Calculated properties

The neutral H interstitial (H_i) in CaMgTaN3 (P21/m, no. 11) (24-atom cell, μ_i = μ_i(pure element)) was studied in r²SCAN, where its energy of formation equals 0.88 eV. Within SevenNet-l3i5 (machine-learned potential), Mg5Zr4 (I4/mmm) is found to have a G_Hill of 24.56 GPa, a VRH-averaged elastic modulus E of 64.34 GPa, a stiffness matrix element C11 of 87.44 GPa, a stiffness matrix element C12 of 30.64 GPa, a stiffness matrix element C13 of 50.57 GPa and a stiffness matrix element C33 of 69.54 GPa.